Relaxed structures from a DFT study of an O vacancy near the interface of Al2O3/SiO2 on Si(001)

They can include metastable forms and reference structures, such as a clean host or a free molecule. Learned potentials proposed many of the starting structures, and made any amorphous part.

A periodic cell (Al42H4O118Si118, charge +2), relaxed in HSE06:
282
Lattice="10.8885 0 0 0 10.8885 0 -0.3053 0.1939 35.7492" pbc="T T T"
O 5.463 0.217 0.108
Si 9.802 4.488 0.346
Si 1.106 6.753 0.383
Si 6.95 7.099 0.426
Si 9.13 9.33 0.351
Si 4.231 10.053 0.513
Si 1.936 1.909 0.598
Si 3.522 3.679 0.637
Si 6.414 1.171 0.98
Si 0.031 2.85 1.62
Si 5.352 8.303 1.646
Si 2.651 5.565 1.71
Si 8.175 5.565 1.705
Si 10.815 8.314 1.687
Si 8.21 0.039 1.813
Si 5.314 2.927 1.932
Si 2.769 0.226 1.979
Si 9.569 1.512 3.043
Si 4.041 6.926 3.039
Si 1.284 4.232 3.107
Si 6.822 4.256 3.117
Si 9.505 6.937 3.106
Si 6.696 9.621 3.125
Si 1.3 9.66 3.085
Si 4.102 1.495 3.372
Si 8.172 2.833 4.423
Si 5.421 5.609 4.439
Si 2.678 8.275 4.418
Si -0.022 0.144 4.452
Si 2.66 2.918 4.524
Si 10.833 5.566 4.482
Si 8.13 8.29 4.451
Si 5.456 0.08 4.591
Si 1.327 1.492 5.832
Si 6.848 1.48 5.834
Si 9.493 4.189 5.832
Si 4.069 4.251 5.828
Si 1.341 6.916 5.802
Si 6.771 6.943 5.819
Si 4.034 9.604 5.846
Si 9.496 9.665 5.797
Si 5.442 2.845 7.133
Si -0.023 8.287 7.132
Si 2.688 0.118 7.166
Si 8.169 0.115 7.196
Si -0.022 2.84 7.197
Si 2.7 5.583 7.185
Si 8.129 5.569 7.161
Si 5.415 8.268 7.202
Si 4.083 1.478 8.488
Si 9.529 1.456 8.549
Si 1.353 4.206 8.547
Si 6.764 4.212 8.506
Si 9.519 6.924 8.505
Si 1.338 9.625 8.503
Si 6.798 9.634 8.54
Si 4.047 6.92 8.556
Si 8.152 2.861 9.821
Si -0.002 0.062 9.876
Si 5.394 0.088 9.857
Si 2.757 2.842 9.867
Si 5.391 5.538 9.883
Si -0.009 5.59 9.888
Si 2.683 8.283 9.891
Si 8.18 8.27 9.89
Si 6.771 1.493 11.114
Si 1.417 1.412 11.151
Si 9.505 4.205 11.194
Si 6.774 6.897 11.191
Si 4.05 4.217 11.301
Si 1.346 6.942 11.292
Si 4.045 9.611 11.256
Si 9.581 9.579 11.283
Si 8.158 0.157 12.41
Si 0.076 2.817 12.403
Si 5.469 2.811 12.542
Si 2.686 0.076 12.618
Si 8.104 5.542 12.551
Si 5.418 8.218 12.573
Si 2.671 5.592 12.689
Si 0.039 8.237 12.77
Si 9.575 1.498 13.684
Si 6.813 9.696 13.734
Si 4.078 1.478 13.866
Si 1.234 4.149 13.93
Si 6.829 4.125 13.944
Si 9.452 6.78 14.008
Si 4.121 6.896 14.083
Si 1.427 9.665 14.174
Si 8.625 3.106 15.072
Si 8.335 8.564 15.059
Si 5.363 10.881 15.107
Si 2.873 3.014 15.152
Si 10.282 4.912 15.213
Si 10.532 10.87 15.189
Si 5.211 5.158 15.293
O 9.56 9.58 15.332
Si 3.171 8.591 15.442
O 3.971 4.143 15.549
O 4.338 9.702 15.579
H 6.01 0.597 16.296
O 8.251 2.245 16.436
O 7.667 8.39 16.545
O 2.308 2.428 16.563
H 10.675 5.229 16.612
O 10.416 0.698 16.655
O 5.779 5.398 16.789
O 2.945 8.191 17.032
Si 9.161 1.362 17.461
O 7.866 6.268 17.991
Si 8.062 7.848 17.988
Si 2.589 2.411 18.142
Si 6.495 5.432 18.217
O 3.88 10.409 18.223
O 8.311 0.3 18.31
Si 3.275 8.925 18.434
O 4.163 2.024 18.478
O 9.802 2.462 18.456
O 9.562 8.088 18.548
O 1.647 1.311 18.847
O 2.329 3.851 18.858
O 6.939 4.028 18.883
O 7.064 8.654 19.103
O 1.851 9.098 19.213
Si 4.356 0.633 19.271
O 5.656 6.149 19.349
O 4.193 8.28 19.556
Al 7.601 10.368 19.643
O 5.857 0.257 19.856
Si 9.932 2.715 20.015
Al 5.739 7.71 20.01
O 0.083 3.905 20.248
Si 9.671 8.021 20.174
Si 1.692 4.037 20.337
Al 1.545 1.048 20.539
Si 7.054 3.807 20.478
O 9.135 9.534 20.564
O 3.521 0.749 20.706
O 10.538 1.326 20.749
O 8.517 3.092 20.69
Si 1.541 8.845 20.745
O 8.97 6.752 20.784
O 0.245 7.955 20.816
O 5.883 2.83 20.955
O 2.072 5.434 20.955
O 2.13 2.671 21.239
O 7.814 0.47 21.262
Al 6.272 1.215 21.365
O 7.149 5.048 21.545
O 1.429 10.326 21.492
Al 9.501 10.964 21.574
O 6.129 7.868 21.711
O 2.477 8.192 21.918
Al 8.809 5.586 22.053
Al 2.826 6.439 22.099
Al 3.597 1.942 22.173
O 4.439 5.894 22.378
O 5.201 1.2 22.75
O 9.856 4.503 22.838
Al 6.219 6.039 22.867
Al 2.419 9.857 23.042
O 10.093 10.822 23.146
Al 5.673 8.665 23.158
O 2.772 0.762 23.416
O 8.101 6.48 23.415
O 4.133 9.495 23.378
O 3.36 3.174 23.49
Al 3.953 4.824 23.838
O 2.405 5.896 23.755
O 5.758 4.643 23.924
O 6.433 10.063 24.016
O 0.593 2.388 24.144
Al 4.856 10.989 24.064
O 5.874 7.329 24.227
Al 10.222 3.679 24.263
Al 10.309 1.064 24.392
O -0.025 7.512 24.407
Al 2.279 2.157 24.476
Al 9.101 7.29 24.558
O 1.819 9.331 24.659
O 9.09 2.259 24.784
Al 1.148 6.276 24.863
O 8.949 9.008 24.88
Al -0.024 9.179 25.214
O 0.133 4.883 25.308
Al 7.459 9.724 25.393
Al 5.824 4.203 25.601
O 7.577 3.921 25.692
O 4.031 4.601 25.68
O 4.226 10.842 25.729
O -0.02 10.932 25.656
Al 3.23 9.283 25.785
Al 7.647 2.173 25.925
O 5.749 2.289 25.938
Al 5.617 7.254 25.949
O 3.953 7.704 26.087
O 2.652 2.049 26.197
O 7.793 0.316 26.252
O 8.972 6.753 26.251
Al 8.086 5.286 26.607
O 6.361 5.791 26.592
O 1.596 6.469 26.592
O 6.521 8.716 26.557
Al 4.318 1.588 26.779
O -0.158 8.941 27.035
Al 0.284 5.229 27.116
Al 3.313 4.547 27.261
O 9.49 4.454 27.305
Al 0.093 10.873 27.404
O -0.11 1.928 27.524
O 2.606 9.069 27.456
O 1.597 4.096 27.604
Al 2.792 7.279 27.701
Al 9.653 7.692 27.704
O 8.018 2.214 27.771
Al 1.615 2.308 27.838
Al 8.096 0.509 27.988
O 4.056 3.083 28.011
O 1.673 0.497 28.071
Al 9.54 2.963 28.142
O 3.967 5.935 28.124
Al 6.703 8.814 28.335
O 4.373 0.449 28.379
O 10.537 6.316 28.458
O 8.246 8.159 28.583
Al 2.903 10.331 28.554
O 9.596 10.674 28.569
O 6.765 10.679 28.835
O 5.113 8.474 29.02
O 2.46 7.139 29.548
Si 5.489 0.52 29.654
O 9.877 3.488 29.727
O 2.187 2.629 29.81
Al 3.971 3.081 29.784
Al 4.375 6.392 29.872
Al 10.166 5.36 29.976
O 5.317 2.008 30.184
O 6.117 6.047 30.194
O 3.05 9.732 30.192
Si 9.842 10.691 30.244
O 0.527 10.738 30.439
Si 4.53 8.968 30.491
O 8.922 1.053 30.577
O 3.946 4.715 30.599
O 0.904 4.877 30.611
O 8.567 5.24 30.642
O 10.508 6.991 30.943
O 5.346 10.326 30.857
Al 1.466 6.828 30.991
O 9.305 9.397 30.993
Si 1.34 3.343 31.093
Al 9.446 2.576 31.204
Si 7.342 6.06 31.171
O 4.421 7.64 31.299
Al 1.797 10.125 31.406
O 7.895 7.474 31.726
Si 9.427 7.972 31.707
O 0.178 2.533 31.8
Si 3.299 4.887 32.146
O 1.411 8.514 32.084
O 2.523 3.481 32.231
O 2.377 6.143 32.299
O 8.256 2.906 32.425
O 2.483 0.286 32.565
O 7.101 5.294 32.754
O 4.506 5 33.19
O 9.997 8.094 33.228
Si 7.878 3.904 33.548
Si 0.643 8.506 33.556
Si 5.86 5.235 33.928
O 0.67 10.049 34.036
Si 2.009 10.995 34.074
O 6.509 3.827 34.467
O 9.047 4.224 34.577
O 1.289 7.571 34.696
O 1.614 1.478 34.821
O 5.939 6.487 34.9
O 3.117 10.09 34.867
H 9.283 10.234 34.895
H 3.658 4.077 34.997
O 7.709 8.406 35.616
O -0.295 5.815 35.731

A periodic cell (Al42H4O118Si118, charge +1, net moment 1 μB), relaxed in HSE06:
282
Lattice="10.8885 0 0 0 10.8885 0 -0.3053 0.1939 35.7492" pbc="T T T"
O 5.485 0.177 0.003
Si 9.808 4.474 0.348
Si 1.111 6.737 0.398
Si 6.97 7.119 0.437
Si 9.141 9.353 0.42
Si 4.286 10.072 0.511
Si 6.587 1.258 0.585
Si 1.961 1.907 0.614
Si 3.574 3.656 0.659
Si 0.03 2.823 1.618
Si 2.666 5.537 1.71
Si 8.171 5.542 1.7
Si 5.369 8.306 1.665
Si 10.828 8.295 1.71
Si 8.121 0.036 1.819
Si 5.386 2.791 1.863
Si 2.804 0.218 1.983
Si 9.551 1.466 3.018
Si 4.052 6.907 3.033
Si 1.289 4.206 3.104
Si 6.804 4.2 3.076
Si 9.508 6.906 3.112
Si 1.328 9.645 3.082
Si 6.727 9.595 3.149
Si 4.134 1.501 3.358
Si -0.02 0.122 4.434
Si 8.178 2.812 4.401
Si 5.429 5.569 4.417
Si 2.694 8.255 4.418
Si 2.668 2.886 4.516
Si 10.839 5.537 4.481
Si 8.127 8.248 4.462
Si 5.461 0.06 4.582
Si 1.327 1.469 5.822
Si 6.854 1.46 5.821
Si 4.071 4.228 5.817
Si 9.493 4.158 5.825
Si 1.347 6.896 5.795
Si 6.776 6.896 5.818
Si 4.046 9.587 5.844
Si 9.503 9.635 5.785
Si 5.447 2.823 7.123
Si -0.017 8.265 7.128
Si 2.69 0.095 7.158
Si 8.176 0.093 7.183
Si -0.02 2.813 7.191
Si 8.134 5.534 7.163
Si 2.706 5.562 7.178
Si 5.423 8.239 7.192
Si 9.531 1.433 8.544
Si 4.087 1.456 8.479
Si 1.356 4.184 8.538
Si 6.767 4.183 8.506
Si 9.522 6.9 8.498
Si 1.343 9.603 8.499
Si 6.805 9.611 8.528
Si 4.051 6.9 8.551
Si 5.399 0.066 9.848
Si 8.154 2.834 9.822
Si 2.761 2.821 9.86
Si 5.395 5.517 9.878
Si -0.006 5.567 9.883
Si 8.185 8.249 9.883
Si 2.687 8.263 9.887
Si 0.001 10.929 9.871
Si 1.42 1.393 11.146
Si 6.772 1.47 11.113
Si 9.508 4.184 11.191
Si 6.777 6.878 11.186
Si 4.052 4.197 11.295
Si 1.348 6.923 11.287
Si 4.05 9.592 11.252
Si 9.584 9.559 11.278
Si 8.16 0.135 12.408
Si 0.08 2.796 12.403
Si 5.47 2.791 12.539
Si 8.108 5.525 12.547
Si 5.422 8.199 12.569
Si 2.689 10.948 12.614
Si 2.674 5.574 12.684
Si 0.041 8.219 12.767
Si 9.574 1.479 13.684
Si 6.815 9.677 13.733
Si 4.079 1.461 13.867
Si 1.239 4.133 13.927
Si 6.829 4.11 13.939
Si 9.454 6.765 14.007
Si 4.12 6.881 14.08
Si 1.428 9.65 14.172
Si 8.625 3.093 15.065
Si 8.337 8.549 15.058
Si 5.365 10.863 15.104
Si 2.879 3.004 15.151
Si 10.285 4.895 15.208
Si 10.532 10.855 15.19
Si 5.213 5.146 15.289
Si 3.172 8.579 15.44
O 9.559 9.565 15.354
O 3.981 4.125 15.568
O 4.343 9.686 15.595
H 6.013 0.578 16.294
O 8.252 2.24 16.44
O 7.664 8.379 16.548
O 2.308 2.423 16.567
H 10.673 5.207 16.611
O 10.418 0.687 16.661
O 5.785 5.404 16.787
O 2.942 8.186 17.038
Si 9.164 1.358 17.459
O 7.867 6.268 18.014
Si 8.061 7.849 17.991
Si 2.588 2.413 18.142
Si 6.491 5.435 18.217
O 3.873 10.412 18.231
O 8.313 0.304 18.323
Si 3.272 8.925 18.434
O 4.161 2.028 18.489
O 9.804 2.46 18.457
O 9.559 8.094 18.557
O 1.647 1.316 18.855
O 2.328 3.853 18.861
O 6.93 4.03 18.887
O 7.062 8.658 19.109
O 1.848 9.098 19.217
Si 4.35 0.636 19.278
O 5.65 6.152 19.351
O 4.19 8.285 19.563
Al 7.596 10.372 19.647
O 5.851 0.259 19.864
Si 9.929 2.718 20.013
Al 5.736 7.713 20.011
Si 9.667 8.027 20.18
O 0.079 3.908 20.25
Si 1.689 4.041 20.338
Al 1.542 1.054 20.545
Si 7.051 3.812 20.48
O 9.129 9.539 20.575
O 3.518 0.754 20.715
O 8.515 3.098 20.69
Si 1.539 8.85 20.749
O 10.535 1.332 20.754
O 8.968 6.758 20.794
O 0.24 7.963 20.825
O 5.881 2.836 20.962
O 2.067 5.438 20.958
O 2.126 2.677 21.244
O 7.808 0.476 21.27
Al 6.266 1.22 21.37
O 7.145 5.053 21.549
O 1.426 10.331 21.497
Al 9.495 10.972 21.578
O 6.124 7.871 21.715
O 2.474 8.196 21.923
Al 8.803 5.592 22.059
Al 2.821 6.444 22.101
Al 3.591 1.949 22.181
O 4.434 5.898 22.381
O 5.197 1.211 22.758
O 9.848 4.507 22.843
Al 6.213 6.047 22.871
Al 2.418 9.868 23.045
O 10.088 10.834 23.15
Al 5.67 8.674 23.161
O 2.761 0.774 23.42
O 8.095 6.488 23.42
O 4.134 9.512 23.367
O 3.355 3.183 23.495
Al 3.948 4.832 23.844
O 2.398 5.905 23.757
O 5.755 4.65 23.927
O 6.431 10.07 24.024
Al 4.856 10.997 24.071
O 0.587 2.402 24.15
O 5.865 7.336 24.23
Al 10.215 3.691 24.272
Al 10.304 1.078 24.395
O -0.033 7.526 24.405
Al 2.274 2.168 24.484
Al 9.094 7.301 24.563
O 1.816 9.342 24.661
O 9.083 2.27 24.79
Al 1.143 6.292 24.865
O 8.941 9.02 24.882
Al -0.03 9.192 25.216
O 0.126 4.9 25.308
Al 7.454 9.735 25.407
Al 5.82 4.214 25.607
O 7.573 3.932 25.703
O 4.027 4.614 25.683
O -0.021 10.946 25.656
O 4.22 10.853 25.731
Al 3.22 9.301 25.799
Al 7.644 2.183 25.94
O 5.746 2.298 25.946
Al 5.605 7.267 25.955
O 3.941 7.721 26.084
O 2.65 2.063 26.203
O 7.794 0.325 26.266
O 8.964 6.766 26.254
Al 8.08 5.298 26.619
O 6.354 5.803 26.593
O 1.587 6.489 26.59
O 6.506 8.728 26.561
Al 4.312 1.602 26.792
O -0.161 8.955 27.031
Al 0.279 5.245 27.119
O 9.487 4.464 27.306
Al 3.31 4.564 27.267
Al 0.091 10.894 27.406
O -0.112 1.948 27.528
O 2.598 9.085 27.466
O 1.594 4.114 27.599
Al 2.775 7.295 27.712
Al 9.649 7.71 27.706
O 8.018 2.225 27.778
Al 1.612 2.327 27.859
Al 8.101 0.52 28.009
O 4.054 3.101 28.016
O 1.671 0.512 28.069
O 3.958 5.958 28.119
Al 9.537 2.978 28.155
Al 6.689 8.834 28.342
O 4.363 0.464 28.384
O 10.533 6.335 28.451
O 8.24 8.193 28.569
Al 2.891 10.345 28.573
O 9.607 10.689 28.574
O 6.756 10.698 28.839
O 5.096 8.506 29.022
O 2.446 7.155 29.548
Si 5.48 0.537 29.662
O 9.872 3.504 29.737
O 2.177 2.644 29.799
Al 3.964 3.101 29.793
Al 4.359 6.411 29.875
Al 10.161 5.381 29.977
O 5.31 2.026 30.183
O 6.102 6.086 30.169
O 3.039 9.75 30.208
Si 9.857 10.713 30.254
Si 4.519 8.989 30.501
O 0.54 10.767 30.454
O 8.925 1.071 30.57
O 3.938 4.737 30.591
O 0.897 4.887 30.602
O 8.539 5.281 30.57
O 10.499 7.001 30.936
O 5.341 10.344 30.864
Al 1.456 6.862 31.004
O 9.319 9.414 30.985
Si 1.335 3.36 31.093
Si 7.328 6.088 31.15
Al 9.442 2.591 31.217
O 4.405 7.656 31.299
Al 1.793 10.14 31.445
O 7.886 7.507 31.69
Si 9.422 7.989 31.705
O 0.178 2.544 31.799
Si 3.297 4.906 32.149
O 1.399 8.514 32.08
O 2.535 3.489 32.212
O 2.357 6.148 32.296
O 8.236 2.953 32.401
O 2.523 0.28 32.591
O 7.1 5.336 32.719
O 4.509 5.057 33.17
O 9.987 8.1 33.221
Si 7.867 3.931 33.552
Si 0.631 8.51 33.568
Si 5.864 5.308 33.909
O 0.67 10.064 33.995
Si 2.03 10.985 34.103
O 6.496 3.904 34.45
O 9.053 4.237 34.559
O 1.271 7.573 34.699
O 1.632 1.473 34.83
O 5.952 6.562 34.87
O 3.087 10.046 34.91
H 3.626 4.079 34.994
H 9.333 10.23 34.96
O 7.75 8.406 35.64
O -0.284 5.799 35.73

A periodic cell (Al42H4O118Si118), relaxed in HSE06:
282
Lattice="10.8885 0 0 0 10.8885 0 -0.3053 0.1939 35.7492" pbc="T T T"
Si 7.153 7.04 0.088
Si 6.766 1.316 0.254
Si 1.062 6.547 0.254
Si 9.275 9.367 0.348
Si 4.479 10.07 0.437
Si 3.663 3.591 0.527
Si 2.06 1.828 0.598
Si 9.832 4.296 0.553
Si 5.545 8.221 1.451
Si 2.725 5.467 1.581
Si 0.043 8.227 1.602
Si 8.204 0.082 1.668
Si 0.21 2.758 1.738
Si 5.534 2.764 1.687
Si 8.236 5.577 1.662
Si 2.986 0.178 1.947
Si 4.152 6.881 2.862
Si 9.637 1.408 2.997
Si 6.875 4.19 2.991
Si 1.453 9.591 2.98
Si 6.847 9.57 2.99
Si 1.456 4.186 3.117
Si 9.595 6.918 3.057
Si 4.306 1.511 3.267
Si 8.262 2.8 4.335
Si 5.496 5.552 4.325
Si 2.815 8.212 4.317
Si 0.091 0.055 4.37
Si 0.049 5.527 4.42
Si 8.232 8.275 4.39
Si 2.841 2.865 4.485
Si 5.585 10.906 4.478
Si 1.443 1.438 5.743
Si 1.456 6.88 5.731
Si 6.864 6.892 5.722
Si 6.953 1.429 5.755
Si 9.588 4.143 5.761
Si 4.193 4.224 5.796
Si 4.151 9.564 5.755
Si 9.612 9.613 5.754
Si 2.793 0.065 7.095
Si 8.28 0.083 7.138
Si 0.084 2.79 7.121
Si 5.559 2.795 7.083
Si 2.798 5.548 7.137
Si 8.221 5.526 7.093
Si 0.09 8.236 7.087
Si 5.518 8.223 7.127
Si 4.176 1.436 8.435
Si 9.63 1.426 8.499
Si 1.442 4.168 8.492
Si 6.871 4.168 8.463
Si 4.147 6.89 8.506
Si 9.61 6.878 8.454
Si 1.443 9.586 8.458
Si 6.894 9.599 8.48
Si 5.489 0.052 9.819
Si 2.846 2.806 9.819
Si 8.25 2.822 9.795
Si 5.486 5.498 9.839
Si 8.267 8.232 9.842
Si 0.092 10.915 9.83
Si 0.074 5.544 9.853
Si 2.782 8.246 9.857
Si 1.498 1.388 11.112
Si 6.855 1.464 11.099
Si 9.588 4.169 11.181
Si 6.858 6.862 11.16
Si 4.138 9.578 11.232
Si 9.66 9.55 11.24
Si 4.138 4.182 11.265
Si 1.433 6.908 11.258
Si 8.235 0.116 12.396
Si 0.153 2.773 12.393
Si 5.55 2.789 12.541
Si 8.178 5.512 12.54
Si 5.5 8.175 12.562
Si 2.769 10.949 12.58
Si 2.756 5.553 12.664
Si 0.115 8.214 12.731
Si 9.633 1.473 13.685
Si 6.896 9.65 13.734
Si 4.15 1.448 13.862
Si 1.319 4.11 13.913
Si 6.889 4.122 13.967
Si 9.535 6.758 13.986
Si 4.183 6.865 14.086
Si 1.482 9.673 14.129
Si 8.691 3.091 15.074
Si 8.423 8.527 15.073
Si 5.429 10.834 15.094
Si 2.938 2.976 15.167
Si 10.366 4.886 15.188
Si 10.586 10.861 15.206
Si 5.264 5.141 15.354
Si 3.198 8.59 15.394
O 9.646 9.547 15.352
O 4.041 4.097 15.579
O 4.404 9.658 15.588
H 6.074 0.547 16.288
O 8.316 2.253 16.457
O 2.347 2.402 16.58
H -0.13 5.205 16.589
O 7.769 8.342 16.565
O 10.446 0.681 16.683
O 5.771 5.386 16.881
O 2.859 8.232 16.973
Si 9.196 1.355 17.496
Si 8.096 7.825 18.034
O 7.875 6.246 18.051
Si 2.575 2.396 18.17
O 3.805 10.424 18.229
O 8.325 0.298 18.338
Si 6.497 5.433 18.314
Si 3.22 8.921 18.389
O 4.142 2.019 18.548
O 9.818 2.445 18.518
O 9.579 8.039 18.645
O 1.622 1.306 18.878
O 2.302 3.841 18.867
O 6.921 4.027 18.992
O 7.085 8.667 19.106
O 1.827 9.037 19.234
Si 4.314 0.606 19.308
O 4.189 8.227 19.415
O 5.714 6.172 19.472
Al 7.601 10.369 19.672
O 5.82 0.237 19.876
Al 5.716 7.784 20.027
Si 9.944 2.717 20.078
O 0.095 3.912 20.304
Si 9.667 8.013 20.273
Si 1.71 4.026 20.368
Al 1.528 1.013 20.571
Si 7.059 3.792 20.586
O 9.167 9.545 20.622
O 3.474 0.694 20.744
O 10.536 1.323 20.818
O 8.536 3.099 20.758
Si 1.556 8.765 20.773
O 8.912 6.801 20.939
O 0.257 7.874 20.873
O 2.162 5.401 20.986
O 5.901 2.799 21.059
O 7.786 0.466 21.276
O 2.133 2.653 21.254
Al 6.217 1.157 21.416
O 1.373 10.258 21.497
Al 9.469 10.975 21.648
O 7.145 5.019 21.678
O 5.978 8.178 21.68
O 2.532 8.141 21.927
Al 3.522 1.9 22.25
Al 8.797 5.605 22.184
Al 2.853 6.374 22.206
O 4.475 5.813 22.563
O 5.119 1.119 22.791
O 9.851 4.503 22.933
Al 6.261 5.87 23.123
Al 2.319 9.905 23.073
Al 5.549 8.634 23.247
O 9.955 10.878 23.261
O 2.572 0.798 23.393
O 3.326 3.132 23.571
O 8.05 6.387 23.594
O 4.003 9.507 23.606
O 2.307 5.806 23.808
Al 3.975 4.734 23.97
O 5.846 4.485 24.126
O 6.37 9.989 24.12
Al 4.9 10.989 24.194
O 0.471 2.431 24.282
O 5.81 7.266 24.28
Al 10.091 3.712 24.414
Al 10.146 1.129 24.518
Al 2.175 2.158 24.546
O -0.169 7.486 24.512
O 1.629 9.397 24.624
Al 8.988 7.167 24.835
Al 1.011 6.232 24.884
O 8.934 2.344 24.951
O 8.815 8.909 25.059
Al -0.156 9.226 25.269
O -0.09 4.926 25.475
Al 7.309 9.608 25.566
O 4.059 4.674 25.747
Al 3.133 9.351 25.656
O 4.13 10.937 25.772
O -0.154 11.014 25.768
Al 5.893 4.217 25.863
O 3.748 7.723 25.926
O 5.753 2.29 26.029
Al 5.399 7.185 26.009
O 7.683 0.215 26.35
Al 7.614 2.11 26.273
O 2.625 2.158 26.252
O 7.57 3.902 26.451
O 1.479 6.495 26.569
O 8.839 6.701 26.556
O 6.219 8.651 26.642
O 6.263 5.839 26.738
Al 4.283 1.69 26.854
O -0.168 9.019 27.069
Al 3.276 4.661 27.288
Al 0.241 5.307 27.264
O 2.481 9.174 27.314
Al 7.954 5.361 27.376
Al 0.142 10.956 27.506
O 1.605 4.179 27.62
Al 2.622 7.412 27.554
O -0.107 2.028 27.842
Al 9.576 7.893 27.763
Al 1.619 2.38 27.944
O 9.623 4.465 27.918
O 8.073 1.873 28.02
O 4.128 3.279 28.036
O 3.876 6.16 27.998
O 1.746 0.542 28.081
Al 8.087 10.934 28.097
O 8.149 8.845 28.274
O 4.337 0.673 28.426
O 10.545 6.587 28.532
Al 6.374 8.717 28.455
Al 3.018 10.316 28.486
Al 9.409 2.822 28.576
O 9.741 10.758 28.722
O 4.608 8.99 28.892
O 6.634 10.67 29.026
O 8.054 5.755 29.356
O 2.285 7.209 29.423
O 6.006 7.105 29.475
Si 5.434 0.659 29.73
Al 9.855 5.275 29.722
Al 4.092 6.681 29.718
O 2.219 2.694 29.758
Al 3.996 3.226 29.806
O 9.245 3.559 30.195
O 2.798 9.853 30.193
O 5.32 2.163 30.251
O 0.745 4.803 30.288
Si 9.898 10.737 30.369
O 4.055 4.97 30.473
Si 7.085 6.439 30.504
Si 4.275 9.201 30.518
O 0.509 0.166 30.694
Al 1.189 6.681 30.734
O 9.593 9.228 30.795
O 8.88 0.947 30.855
Si 1.325 3.413 31.006
O 10.232 6.641 31.028
O 5.106 10.513 30.959
O 4.291 7.787 31.19
O 7.83 7.582 31.365
Al 1.671 10.134 31.496
Al 9.351 2.455 31.606
Si 9.376 7.896 31.64
O 6.577 5.502 31.73
O 0.194 2.658 31.804
O 1.172 8.461 31.946
O 2.628 3.614 32.012
Si 3.329 5.078 32.026
O 2.198 6.157 32.036
O 2.565 11.001 32.664
O 8.316 2.447 32.971
O 4.433 5.346 33.137
O 9.841 8.057 33.181
Si 6.038 5.413 33.296
Si 0.532 8.379 33.47
O 6.474 4.014 33.928
O 0.701 9.884 34.033
Si 2.046 10.822 34.156
Si 7.596 2.898 34.312
O 6.433 6.587 34.36
O 1.169 7.35 34.528
H 3.672 4.008 34.85
O 1.601 1.315 34.859
H 9.476 10.278 34.913
O 3.135 9.936 34.971
O 8.752 3.639 35.173
O 7.911 8.429 35.523
O 5.305 0.396 35.552
O 10.546 5.583 35.624
